Relaxed structures from a DFT study of these cases:
- interstitial H in Al3Ti (I4/mmm)
- interstitial H next to a vacancy of Ti in Al3Ti (I4/mmm)
- off-center H on Al's site in Al3Ti (I4/mmm)

They can include metastable forms and reference structures, such as a clean host or a free molecule. Learned potentials proposed many of the starting structures, and made any amorphous part.

A periodic cell (Al191HTi64), relaxed in r2SCAN:
256
Lattice="0 0 17.1116 0 15.3065 8.5558 -15.3065 0 8.5558" pbc="T T T"
Al -0.019 1.909 2.135
Al -7.652 0.001 4.277
Ti -5.735 1.912 4.277
Ti -1.913 1.92 4.286
Al -3.827 3.829 4.279
Al 0.001 3.829 4.279
Ti -1.913 5.741 4.278
Al 0.001 7.654 4.28
Al -9.568 -0.001 6.417
Al -5.738 -0.001 6.417
Al -1.913 -0.001 6.418
Al -7.653 1.911 6.417
Al -3.826 1.913 6.417
Al -0.001 1.913 6.417
Al -5.739 3.826 6.417
Al -1.913 3.829 6.418
Al -3.826 5.742 6.417
Al 0 5.742 6.417
Al -1.913 7.655 6.416
Al 0.001 9.564 6.417
Ti -7.653 -0.001 8.556
Al -9.571 1.909 8.556
Al -5.739 1.913 8.556
Al -1.913 1.914 8.557
Ti -11.486 3.821 8.556
Ti -7.654 3.824 8.556
Ti -3.826 3.829 8.555
Ti -0.001 3.829 8.555
Al -9.569 5.736 8.556
Al -5.739 5.741 8.556
Al -1.913 5.744 8.556
Ti -7.657 7.649 8.556
Ti -3.822 7.666 8.556
Ti -0.004 7.666 8.556
Al -5.749 9.558 8.555
Al -1.913 9.598 8.556
Ti -3.838 11.468 8.556
Al -13.406 0 10.695
Al -9.568 -0.001 10.695
Al -5.738 0 10.696
Al -1.913 -0.001 10.695
Al -11.487 1.908 10.692
Al -7.653 1.912 10.694
Al -3.826 1.913 10.694
Al 0 1.913 10.694
Al -13.399 3.822 10.694
Al -9.569 3.822 10.694
Al -5.74 3.827 10.694
Al -1.913 3.828 10.693
Al -11.482 5.737 10.694
Al -7.655 5.738 10.694
Al -3.826 5.743 10.694
Al 0 5.743 10.694
Al -9.567 7.652 10.694
Al -5.742 7.653 10.695
Al -1.913 7.656 10.696
Al -7.655 9.566 10.695
Al -3.828 9.566 10.695
Al 0.001 9.566 10.695
Al -5.744 11.476 10.695
Al -1.913 11.489 10.675
Al -3.828 13.38 10.699
Al -1.913 15.279 10.71
Al -11.481 0.001 12.833
Al -7.651 0 12.835
Ti -13.398 1.912 12.833
Ti -9.566 1.911 12.834
Ti -5.737 1.913 12.833
Ti -1.913 1.92 12.826
Al -11.481 3.824 12.833
Al -7.653 3.825 12.834
Al -3.828 3.83 12.831
Ti -13.392 5.74 12.834
Ti -9.567 5.737 12.834
Ti -5.741 5.741 12.833
Ti -1.913 5.741 12.833
Al -11.478 7.652 12.832
Al -7.656 7.652 12.835
Al -3.827 7.655 12.831
Al 0.001 7.655 12.831
Ti -13.39 9.566 12.832
Ti -9.567 9.569 12.834
Ti -5.744 9.565 12.835
Ti -1.913 9.568 12.832
Al -11.481 11.482 12.836
Al -7.653 11.481 12.832
Al -3.827 11.478 12.825
Al 0 11.478 12.825
Ti -9.567 13.395 12.834
Ti -5.74 13.392 12.835
Ti -1.913 13.39 12.823
Al -3.824 15.303 12.834
Al -0.003 15.303 12.834
Al -13.395 -0.001 14.972
Al -9.565 -0.001 14.973
Al -11.48 1.911 14.973
Al -7.645 1.908 14.976
Al -3.816 1.915 14.971
Al -0.01 1.915 14.971
Al -13.394 3.826 14.973
Al -9.564 3.822 14.973
Al -5.737 3.824 14.973
Al -1.913 3.837 14.968
Al -11.479 5.738 14.973
Al -7.653 5.738 14.973
Al -3.829 5.744 14.971
Al -13.392 7.653 14.972
Al -9.567 7.653 14.973
Al -5.742 7.655 14.972
Al -1.913 7.656 14.971
Al -11.48 9.567 14.972
Al -7.657 9.569 14.973
Al -3.828 9.568 14.972
Al 0.001 9.568 14.972
Al -13.393 11.48 14.974
Al -9.57 11.484 14.973
Al -5.74 11.48 14.973
Al -1.913 11.479 14.97
Al -11.487 13.397 14.974
Al -7.653 13.393 14.972
Al -3.827 13.392 14.971
Al 0 13.392 14.971
Ti -11.48 -0.001 17.112
Al -13.394 1.913 17.111
Al -9.562 1.909 17.111
Al -5.719 1.901 17.113
Al -1.913 1.966 17.099
Ti -11.479 3.824 17.111
Ti -7.647 3.821 17.112
Ti -3.831 3.835 17.111
Al -13.394 5.741 17.111
Al -9.564 5.736 17.112
Al -5.742 5.742 17.111
Al -1.913 5.747 17.111
Ti -11.476 7.649 17.112
Ti -7.656 7.655 17.112
Ti -3.828 7.655 17.111
Al -13.384 9.558 17.111
Al -9.571 9.571 17.112
Al -5.742 9.569 17.112
Al -1.913 9.566 17.112
Ti -15.295 11.468 17.112
Ti -11.498 11.491 17.112
Ti -7.657 11.482 17.112
Ti -3.826 11.48 17.112
Ti -0.001 11.48 17.112
Al -13.444 13.406 17.111
Al -9.572 13.395 17.112
Al -5.74 13.392 17.112
Al -1.913 13.393 17.112
Ti -11.493 15.301 17.112
Ti -3.826 15.305 17.112
Ti 0 15.305 17.112
Al -7.646 1.908 19.248
Al -3.807 1.909 19.247
Al -13.394 3.827 19.249
Al -9.564 3.822 19.249
Al -5.734 3.822 19.25
Al -7.652 5.737 19.25
Al -11.487 13.397 19.25
Al -13.396 0 19.251
Al -9.565 -0.001 19.251
Al -5.727 0 19.251
Al -11.48 1.912 19.25
Al -1.913 3.835 19.253
Al -11.478 5.738 19.25
Al -3.828 5.744 19.251
Al -13.392 7.653 19.251
Al -9.566 7.652 19.25
Al -5.742 7.655 19.251
Al -1.913 7.656 19.252
Al -11.478 9.566 19.251
Al -7.656 9.57 19.25
Al -3.828 9.568 19.251
Al 0.001 9.568 19.251
Al -13.389 11.476 19.251
Al -9.569 11.484 19.251
Al -5.74 11.48 19.252
Al -1.913 11.479 19.253
Al -15.305 13.38 19.255
Al -7.653 13.393 19.252
Al -3.826 13.392 19.253
Al -0.001 13.392 19.253
Al -11.482 0 21.391
Ti -13.397 1.913 21.389
Ti -9.567 1.911 21.39
Al -15.305 3.83 21.387
Al -11.48 3.825 21.39
Al -7.652 3.824 21.389
Ti -13.392 5.741 21.389
Ti -9.566 5.737 21.39
Ti -5.741 5.74 21.389
Al -11.477 7.652 21.391
Al -7.655 7.652 21.388
Al -3.828 7.654 21.391
Ti -13.39 9.565 21.391
Ti -9.566 9.569 21.39
Ti -5.743 9.566 21.388
Ti -1.913 9.566 21.39
Al -11.48 11.481 21.388
Al -7.652 11.482 21.392
Al -3.825 11.479 21.401
Al -0.002 11.479 21.401
Ti -13.393 13.392 21.39
Ti -9.566 13.395 21.39
Ti -5.738 13.393 21.391
Ti -1.913 13.389 21.395
Al -3.822 15.304 21.393
Al -0.004 15.304 21.393
Al -11.488 1.908 23.531
Al -13.396 3.824 23.528
Al -9.569 3.822 23.529
Al -15.304 5.744 23.527
Al -11.48 5.738 23.529
Al -7.654 5.738 23.529
Al -13.391 7.655 23.528
Al -9.566 7.653 23.529
Al -5.742 7.653 23.528
Al -11.476 9.569 23.529
Al -7.653 9.567 23.528
Al -3.828 9.564 23.529
Al -13.393 11.48 23.529
Al -9.563 11.484 23.529
Al -5.74 11.48 23.529
Al -1.913 11.485 23.546
Al -11.48 13.393 23.528
Al -7.646 13.397 23.53
Al -3.814 13.387 23.534
Al -0.013 13.387 23.534
Al -5.727 15.305 23.529
Al -1.913 15.299 23.513
Al -13.414 1.901 25.669
Ti -15.303 3.835 25.667
Al -13.391 5.742 25.667
Ti -15.305 7.655 25.667
Ti -11.477 7.655 25.667
Al -13.391 9.569 25.668
Al -9.562 9.571 25.668
Ti -11.476 11.482 25.668
Ti -7.635 11.491 25.668
Al -13.393 13.392 25.668
Al -9.561 13.395 25.668
Al -5.689 13.406 25.667
Ti -7.64 15.301 25.668
Ti -3.728 15.294 25.673
Ti -0.099 15.294 25.673
H -1.913 14.563 25.914
Al -15.305 5.744 27.807
Al -13.391 7.655 27.807
Al -11.477 9.57 27.806
Al -13.393 11.48 27.807
Al -9.564 11.484 27.807
Al -11.48 13.393 27.807
Al -7.646 13.397 27.806
Ti -13.395 13.393 29.947
Al -13.406 15.305 32.084

A periodic cell (Al191HTi64), relaxed in r2SCAN:
256
Lattice="0 0 17.1116 0 15.3065 8.5558 -15.3065 0 8.5558" pbc="T T T"
Al -1.913 0.004 2.147
Al 0.001 1.913 2.139
Al -3.828 0.002 4.282
Al 0.001 0.002 4.282
Ti -5.742 1.913 4.277
Ti -1.913 1.915 4.278
Al -3.827 3.827 4.277
Al 0 3.827 4.277
Al -5.74 0.001 6.418
Al -1.913 0.002 6.418
Al -7.655 1.913 6.416
Al -3.827 1.916 6.416
Al 0 1.916 6.416
Al -5.74 3.828 6.415
Al -1.913 3.83 6.414
Al -3.826 5.745 6.414
Al -0.001 5.745 6.414
Al -1.913 7.672 6.406
Al -0.036 9.595 6.403
H -1.913 11.48 7.837
Ti -7.653 0 8.556
Ti -3.827 0.002 8.555
Ti 0 0.002 8.555
Al -9.567 1.912 8.555
Al -5.74 1.916 8.555
Al -1.913 1.917 8.555
Ti -11.481 3.824 8.554
Ti -7.652 3.829 8.554
Ti -3.826 3.832 8.553
Ti 0 3.832 8.553
Al -9.566 5.741 8.555
Al -5.738 5.745 8.551
Al -1.913 5.745 8.552
Ti -7.651 7.658 8.556
Ti -3.824 7.659 8.556
Ti -0.003 7.659 8.556
Al -1.913 9.542 8.557
Ti -3.773 11.48 8.561
Ti -0.053 11.48 8.561
Ti -0.003 15.301 8.556
Al -5.739 0 10.694
Al -1.913 0.011 10.684
Al -11.479 1.91 10.693
Al -7.653 1.913 10.694
Al -3.829 1.918 10.692
Al -13.391 3.824 10.693
Al -9.567 3.827 10.694
Al -5.742 3.83 10.693
Al -1.913 3.828 10.692
Al -11.48 5.74 10.694
Al -7.654 5.743 10.693
Al -3.828 5.74 10.695
Al 0.001 5.74 10.695
Al -1.913 7.65 10.703
Al -9.568 7.655 10.694
Al -5.737 7.657 10.693
Al -7.651 9.568 10.693
Al -3.82 9.567 10.7
Al -0.007 9.567 10.7
Al -5.737 11.48 10.699
Al -1.913 11.48 10.744
Al -3.82 13.392 10.7
Al -0.007 13.392 10.7
Al -3.832 0.003 12.829
Ti -13.391 1.913 12.833
Ti -9.564 1.91 12.834
Ti -5.741 1.916 12.832
Ti -1.913 1.91 12.83
Al -11.478 3.826 12.833
Al -7.655 3.827 12.833
Al -3.827 3.826 12.832
Al 0 3.826 12.832
Ti -13.392 5.737 12.832
Ti -9.569 5.744 12.834
Ti -5.742 5.74 12.833
Ti -1.913 5.739 12.833
Al -15.301 7.65 12.829
Al -11.485 7.657 12.837
Al -7.654 7.655 12.833
Al -3.828 7.651 12.838
Al 0.001 7.651 12.838
Ti -9.569 9.568 12.834
Ti -5.739 9.567 12.835
Ti -1.913 9.562 12.842
Al -7.653 11.48 12.835
Al -3.827 11.48 12.846
Al 0.001 11.48 12.846
Ti -9.569 13.391 12.834
Ti -5.739 13.393 12.835
Ti -1.913 13.397 12.842
Al -7.654 15.305 12.833
Al -13.393 0.001 14.973
Al -11.479 1.913 14.972
Al -7.648 1.907 14.972
Al -3.826 1.908 14.969
Al -0.001 1.908 14.969
Al -13.393 3.828 14.971
Al -9.567 3.827 14.972
Al -5.74 3.825 14.971
Al -1.913 3.823 14.97
Al -11.485 5.746 14.972
Al -7.654 5.74 14.972
Al -3.827 5.738 14.972
Al 0 5.738 14.972
Al -13.411 7.672 14.971
Al -9.568 7.655 14.974
Al -5.74 7.652 14.973
Al -1.913 7.651 14.974
Al -11.485 9.571 14.975
Al -7.653 9.567 14.974
Al -3.827 9.565 14.976
Al 0 9.565 14.976
Al -13.415 11.48 14.979
Al -9.567 11.48 14.974
Al -5.741 11.48 14.975
Al -1.913 11.48 14.977
Al -11.485 13.389 14.975
Al -7.653 13.393 14.974
Al -3.827 13.395 14.976
Al 0 13.395 14.976
Al -9.568 15.304 14.974
Ti -11.48 0 17.111
Al -13.393 1.916 17.111
Al -9.566 1.912 17.111
Al -5.738 1.908 17.107
Al -1.913 1.908 17.108
Ti -11.481 3.829 17.11
Ti -7.652 3.824 17.11
Ti -3.826 3.822 17.109
Ti 0 3.822 17.109
Al -13.395 5.745 17.107
Al -9.567 5.741 17.111
Al -5.74 5.737 17.111
Al -1.913 5.736 17.11
Ti -11.482 7.658 17.112
Ti -7.653 7.653 17.111
Ti -3.827 7.651 17.111
Ti 0 7.651 17.111
Al -13.406 9.575 17.107
Al -9.567 9.568 17.112
Al -5.739 9.567 17.115
Al -1.913 9.566 17.113
Ti -11.481 11.48 17.112
Ti -7.652 11.48 17.112
Ti -3.827 11.48 17.112
Ti 0 11.48 17.112
Al -13.406 13.384 17.107
Al -9.567 13.392 17.112
Al -5.739 13.393 17.115
Al -1.913 13.393 17.113
Ti -11.482 15.302 17.112
Al -13.394 0 19.249
Al -15.304 1.918 19.247
Al -11.48 1.913 19.25
Al -7.654 1.91 19.249
Al -13.391 3.83 19.249
Al -9.567 3.827 19.249
Al -5.742 3.824 19.249
Al -1.913 3.825 19.248
Al -11.479 5.743 19.249
Al -7.653 5.74 19.25
Al -3.829 5.735 19.247
Al -1.913 7.642 19.239
Al -13.396 7.657 19.249
Al -5.739 7.653 19.249
Al -11.482 9.568 19.249
Al -11.482 13.391 19.249
Al -13.396 15.303 19.249
Al -3.828 1.913 19.251
Al -9.565 7.655 19.25
Al -7.651 9.568 19.25
Al -3.822 9.566 19.254
Al -0.004 9.566 19.254
Al -13.396 11.48 19.255
Al -9.565 11.48 19.251
Al -5.731 11.48 19.257
Al -1.913 11.48 19.253
Al -7.651 13.391 19.25
Al -3.822 13.394 19.254
Al -0.004 13.394 19.254
Al -9.565 15.304 19.25
Al -15.301 0.003 21.385
Ti -13.392 1.916 21.388
Ti -9.569 1.91 21.39
Al -11.478 3.827 21.389
Al -7.655 3.826 21.389
Ti -13.391 5.74 21.389
Ti -9.564 5.744 21.39
Ti -5.741 5.737 21.388
Ti -1.913 5.743 21.386
Al -11.479 7.655 21.389
Al -7.648 7.657 21.392
Al -3.832 7.65 21.385
Ti -1.913 9.54 21.372
Ti -13.394 9.567 21.391
Ti -9.565 9.568 21.39
Ti -5.735 9.572 21.388
Al -11.48 11.48 21.391
Al -7.649 11.48 21.39
Al -3.791 11.48 21.446
Al -0.036 11.48 21.446
Ti -13.394 13.393 21.391
Ti -9.565 13.391 21.39
Ti -5.735 13.387 21.388
Ti -1.913 13.419 21.372
Al -11.479 15.305 21.389
Al -7.648 15.303 21.392
Al -11.485 1.907 23.528
Al -13.393 3.825 23.527
Al -9.567 3.827 23.528
Al -11.479 5.74 23.528
Al -7.648 5.746 23.528
Al -13.393 7.652 23.529
Al -9.565 7.655 23.53
Al -5.722 7.672 23.527
Al -11.48 9.567 23.53
Al -7.648 9.571 23.531
Al -3.791 9.595 23.514
Al -13.392 11.48 23.531
Al -9.566 11.48 23.53
Al -5.718 11.48 23.535
Al -11.48 13.393 23.53
Al -7.648 13.389 23.531
Al -3.791 13.365 23.514
Al -0.036 13.365 23.514
Al -9.565 15.304 23.53
Al -5.722 15.288 23.527
Al -1.913 15.287 23.517
Al -13.395 1.908 25.663
Al -13.393 5.737 25.666
Ti -11.48 7.653 25.667
Al -13.394 9.567 25.671
Al -9.566 9.568 25.667
Al -5.727 9.575 25.663
Ti -11.481 11.48 25.668
Ti -7.652 11.48 25.668
Al -13.394 13.393 25.671
Al -9.566 13.392 25.667
Al -5.727 13.384 25.663
Al -1.913 13.418 25.668
Ti -7.651 15.302 25.668
Ti -3.824 15.301 25.668
Al -15.304 5.735 27.803
Al -13.394 7.653 27.805
Al -11.482 9.568 27.806
Al -13.402 11.48 27.813
Al -9.568 11.48 27.807
Al -11.482 13.391 27.806
Al -7.651 13.391 27.804
Al -9.568 15.304 27.806
Al -5.737 15.303 27.805
Ti -13.398 9.572 29.944
Al -11.484 11.48 29.946
Ti -13.398 13.387 29.944
Al -11.485 15.303 29.948
Al -13.411 15.288 32.083

A periodic cell (Al191HTi64), relaxed in r2SCAN:
256
Lattice="0 0 17.1116 0 15.3065 8.5558 -15.3065 0 8.5558" pbc="T T T"
Al -0.001 1.91 2.139
Al -7.657 0 4.279
Al -3.827 0 4.275
Al 0 0 4.275
Ti -5.742 1.912 4.278
Ti -1.913 1.912 4.277
Ti -1.913 5.736 4.275
Al 0 7.648 4.285
Al -9.569 -0.001 6.419
Al -5.741 0 6.417
Al -1.913 0.001 6.415
Al -7.656 1.912 6.417
Al -3.827 1.912 6.415
Al 0.001 1.912 6.415
Al -5.743 3.823 6.416
Al -1.913 3.826 6.417
Al -3.835 5.729 6.415
Al -1.913 7.603 6.423
Al -0.051 9.618 6.41
Ti -3.813 7.673 8.541
Ti -0.014 7.673 8.541
Ti -11.478 0 8.557
Ti -7.654 0 8.557
Ti -3.827 0 8.555
Ti 0.001 0 8.555
Al -9.566 1.914 8.556
Al -5.741 1.914 8.556
Al -1.913 1.914 8.554
Ti -11.481 3.824 8.555
Ti -7.651 3.83 8.555
Ti -3.828 3.827 8.554
Ti 0.001 3.827 8.554
Al -9.567 5.74 8.555
Al -5.735 5.747 8.55
Al -1.913 5.738 8.561
Ti -7.654 7.654 8.556
Al -5.745 9.566 8.561
Al -1.913 9.601 8.592
Ti -3.854 11.483 8.579
Ti -0.006 15.301 8.557
Al -13.392 0 10.696
Al -9.563 0 10.696
Al -5.741 0.001 10.695
Al -1.913 0.014 10.685
Al -11.478 1.912 10.695
Al -7.652 1.915 10.695
Al -3.83 1.917 10.692
Al -13.392 3.823 10.693
Al -9.566 3.827 10.694
Al -5.74 3.831 10.693
Al -1.913 3.827 10.693
Al -11.482 5.739 10.695
Al -7.654 5.742 10.694
Al -3.824 5.743 10.692
Al -0.002 5.743 10.692
Al -9.57 7.654 10.696
Al -5.738 7.654 10.693
Al -1.913 7.661 10.692
Al -7.657 9.565 10.697
Al -3.832 9.575 10.7
Al -5.752 11.484 10.707
Al -1.913 11.491 10.704
Al -3.831 13.392 10.694
Al -1.913 15.3 10.689
Al -11.476 0 12.835
Al -7.648 -0.001 12.839
Al -3.829 0.003 12.838
Ti -13.391 1.912 12.834
Ti -9.564 1.913 12.835
Ti -5.74 1.916 12.833
Ti -1.913 1.912 12.831
Al -15.305 3.824 12.831
Al -11.479 3.827 12.834
Al -7.653 3.829 12.834
Al -3.826 3.827 12.833
Al -0.001 3.827 12.833
Ti -13.394 5.739 12.833
Ti -9.569 5.742 12.834
Ti -5.739 5.742 12.831
Ti -1.913 5.741 12.83
Al -11.486 7.656 12.836
Al -7.655 7.654 12.835
Al -3.826 7.654 12.832
Al -0.001 7.654 12.832
Ti -9.57 9.567 12.836
Ti -5.74 9.567 12.835
Ti -1.913 9.568 12.838
Al -11.487 11.479 12.836
Al -7.656 11.48 12.836
Al -3.828 11.483 12.839
Al 0.001 11.483 12.839
Ti -9.571 13.392 12.836
Ti -5.743 13.394 12.837
Ti -1.913 13.394 12.834
Al -13.392 0 14.973
Al -9.564 -0.001 14.975
Al -11.477 1.912 14.973
Al -7.646 1.907 14.973
Al -3.826 1.911 14.972
Al -0.001 1.911 14.972
Al -13.39 3.823 14.972
Al -9.566 3.827 14.973
Al -5.74 3.826 14.971
Al -1.913 3.825 14.97
Al -15.298 5.729 14.971
Al -11.486 5.747 14.973
Al -7.654 5.74 14.972
Al -3.826 5.739 14.97
Al 0 5.739 14.97
Al -13.412 7.671 14.97
Al -9.568 7.655 14.973
Al -5.74 7.653 14.972
Al -1.913 7.653 14.971
Al -11.488 9.568 14.973
Al -7.654 9.568 14.974
Al -3.826 9.567 14.973
Al -0.001 9.567 14.973
Al -13.416 11.479 14.978
Al -9.57 11.479 14.975
Al -5.741 11.481 14.975
Al -1.913 11.481 14.974
Al -11.485 13.392 14.974
Al -7.655 13.393 14.975
Al -3.827 13.394 14.973
Al 0.001 13.394 14.973
Ti -11.479 0 17.113
Ti -7.655 0 17.113
Al -13.392 1.914 17.112
Al -9.567 1.914 17.111
Al -5.738 1.908 17.108
Al -1.913 1.909 17.109
Ti -11.482 3.83 17.111
Ti -7.652 3.824 17.111
Ti -3.827 3.823 17.11
Ti 0 3.823 17.11
Al -13.398 5.747 17.106
Al -9.566 5.74 17.111
Al -5.74 5.738 17.11
Al -1.913 5.736 17.108
Ti -11.479 7.654 17.112
Ti -7.652 7.654 17.112
Ti -3.826 7.651 17.109
Ti 0 7.651 17.109
Al -13.388 9.566 17.116
Al -9.567 9.567 17.112
Al -5.739 9.567 17.111
Al -1.913 9.566 17.113
Ti -15.279 11.483 17.135
Ti -11.483 11.481 17.115
Ti -7.653 11.479 17.114
Ti -3.826 11.481 17.112
Ti -0.001 11.481 17.112
Al -13.393 13.397 17.109
Al -9.567 13.392 17.113
Al -5.74 13.392 17.114
Al -1.913 13.394 17.108
Al -15.303 1.917 19.248
Al -13.393 3.831 19.249
Al -5.741 3.823 19.249
Al -1.913 3.824 19.248
Al -11.48 5.742 19.25
Al -3.83 5.735 19.247
Al -1.913 7.638 19.242
Al -13.395 7.654 19.249
Al -3.827 9.56 19.247
Al 0 9.56 19.247
Al -15.302 13.392 19.25
Al -13.392 0.001 19.251
Al -9.57 0 19.252
Al -5.741 0 19.252
Al -11.481 1.915 19.251
Al -7.655 1.912 19.25
Al -3.826 1.91 19.251
Al -9.567 3.827 19.25
Al -7.652 5.739 19.25
Al -9.563 7.654 19.252
Al -5.738 7.651 19.25
Al -15.301 9.575 19.256
Al -11.476 9.565 19.253
Al -7.65 9.567 19.251
Al -13.381 11.484 19.262
Al -9.564 11.48 19.254
Al -5.734 11.479 19.256
Al -1.913 11.479 19.252
Al -11.475 13.396 19.253
Al -7.651 13.392 19.252
Al -3.821 13.4 19.251
Al -0.005 13.4 19.251
Al -15.304 0.003 21.394
Al -11.485 -0.001 21.394
Ti -13.393 1.916 21.389
Ti -9.569 1.913 21.391
Al -11.48 3.829 21.39
Al -7.654 3.827 21.39
Al -3.828 3.824 21.387
Ti -13.394 5.742 21.387
Ti -9.564 5.742 21.39
Ti -5.739 5.739 21.389
Al -3.826 7.648 21.397
Al -11.478 7.654 21.39
Al -7.647 7.656 21.392
Ti -1.913 9.535 21.379
Ti -13.393 9.567 21.391
Ti -9.563 9.567 21.391
Ti -5.726 9.57 21.391
Al -11.477 11.48 21.392
Al -7.646 11.479 21.392
Al -3.806 11.486 21.396
Al -0.02 11.486 21.396
Ti -13.39 13.394 21.393
Ti -9.562 13.392 21.392
Ti -5.736 13.393 21.389
Ti -1.913 13.423 21.377
H -1.913 10.112 23.091
Al -11.487 1.907 23.529
Al -13.393 3.826 23.527
Al -9.567 3.827 23.529
Al -11.479 5.74 23.528
Al -7.647 5.747 23.528
Al -13.393 7.653 23.527
Al -9.565 7.655 23.529
Al -5.721 7.671 23.526
Al -11.479 9.568 23.53
Al -7.645 9.568 23.529
Al -3.776 9.618 23.522
Al -13.392 11.481 23.531
Al -9.563 11.479 23.531
Al -5.717 11.479 23.534
Al -3.775 13.34 23.53
Al -0.052 13.34 23.53
Al -11.478 13.393 23.53
Al -7.648 13.392 23.53
Al -5.718 15.284 23.529
Al -1.913 15.294 23.522
Al -1.913 13.361 25.613
Al -13.396 1.908 25.663
Al -13.393 5.738 25.666
Ti -11.481 7.654 25.668
Al -13.394 9.567 25.667
Al -9.566 9.567 25.668
Ti -11.48 11.479 25.669
Ti -7.65 11.481 25.67
Al -13.393 13.392 25.67
Al -9.567 13.392 25.669
Al -5.74 13.397 25.665
Ti -3.82 15.301 25.668
Al -15.303 5.735 27.803
Al -13.395 7.651 27.806
Al -11.483 9.567 27.807
Al -13.399 11.479 27.811
Al -9.569 11.48 27.809
Al -11.482 13.392 27.808
Al -7.658 13.396 27.809
Ti -13.407 9.57 29.946
Ti -13.397 13.393 29.945
Al -13.415 15.284 32.085
